Task: estimate the HSE06 result for Mg3Cu2In (space group P4/mmm, No. 123) ((001)-plane biaxial strain: +0.75%).
Answer: theoretical band gap 0.00 eV

Q: What does HSE12s give for Ti6TaSiC4 (space group P-6m2)?
A: The theoretical band gap is 0.00 eV.

Q: What does r²SCAN0 give for In2Ga3AlNP5 (space group Cm, No. 8)?
A: The theoretical band gap is 1.33 eV.

Task: estimate the vdW-DF2 result for BaAu2Ga2 (space group I4/mmm).
Answer: theoretical band gap 0.00 eV

Q: What does N12 give for BaMg2Sb2O8 (space group R-3, No. 148)?
A: The theoretical band gap is 2.40 eV.

Task: estimate the r²SCAN+D3(BJ) result for TiMoS3Se (space group P3m1, No. 156) (+1.5% [11-20] uniaxial strain).
Answer: theoretical band gap 0.00 eV

Q: What does PBEsol give for PdPtSi2 (space group Pmc2_1, No. 26) (constrained to the CoPtSi2 lattice)?
A: The theoretical band gap is 0.00 eV.

Task: estimate the B1WC result for As2SSe2 (space group R-3m, No. 166) (+3% (0001) biaxial strain, out-of-plane dimension fixed).
Answer: theoretical band gap 0.86 eV
In experiments on unstrained As2SSe2 (amorphous), the optical gap is 1.94 eV.

Q: What does vdW-DF2 give for potassium aurate(III) (space group Cmcm, No. 63) (remark: doubtful: it relaxed to a cell whose proportions differ from the given one's by over 8%)?
A: The theoretical band gap is 1.17 eV.

Q: What does HSE06 give for WAl2 (space group Cmcm, No. 63) (under 1.5 GPa)?
A: The theoretical band gap is 0.00 eV.

Q: What does HSE06 give for Ta3B2S (space group P6_3/mmc, No. 194)?
A: The theoretical band gap is 0.00 eV.

Task: estimate the r2SCAN result for K2MgSnS4 (space group I-42m, No. 121) (constrained to the K2MgGeS4 lattice).
Answer: theoretical band gap 3.22 eV

Q: What does r2SCAN give for ScGe2SbS5 (space group Cm)?
A: The theoretical band gap is 1.31 eV.

Q: What does LDA give for PdAu2Zn2 (space group R-3m)?
A: The theoretical band gap is 0.00 eV.

Task: estimate the optB88-vdW result for SrPt3Al2 (space group P6/mmm, No. 191).
Answer: theoretical band gap 0.00 eV

Task: estimate the LDA result for beta-trisilicon tetranitride ((0001)-plane biaxial strain: +0.5%).
Answer: theoretical band gap 4.27 eV
Experiment gives unstrained Si3N4 (amorphous) a band gap of 5.0 eV (298 K).

Q: What does HSE06 give for CaLiAuAl (space group Cmc2_1, No. 36)?
A: The theoretical band gap is 0.00 eV.

Task: estimate the HSE06 result for Cd3Be3Se4Te2 (space group P3m1, No. 156).
Answer: theoretical band gap 1.21 eV

Q: What does HISS give for Ir2Ni (space group P-3m1)?
A: The theoretical band gap is 0.00 eV.

Q: What does AM05 give for chalcopyrite silver gallium ditelluride?
A: The theoretical band gap is 0.31 eV.
In the lab, AgGaTe2 (I-42d) shows a band gap of 1.32 eV (chalcopyrite, 300 K).

Task: estimate the DSH result for Rb2AsOF5 (space group I4mm, No. 107).
Answer: theoretical band gap 9.35 eV

Q: What does GLLB-SC give for CaCd2Sb2 (space group P-3m1, No. 164) (under 4 GPa)?
A: The theoretical band gap is 0.55 eV.

Task: estimate the r²SCAN+rVV10 result for Ge3S5Se (space group R3).
Answer: theoretical band gap 0.74 eV

Q: What does HSE06 give for K2AuCuTe2 (space group C2/m, No. 12)?
A: The theoretical band gap is 2.10 eV.